Simulation summary

- ordered Mg$_{0.2}$Hg$_{0.8}$S (P3m1), under uniaxial strain of -1% in the [1$\bar{1}$00] direction: PBEsol strain energy per atom 0.329 meV atom⁻¹, uniaxial stress σ (positive in tension) -0.418 GPa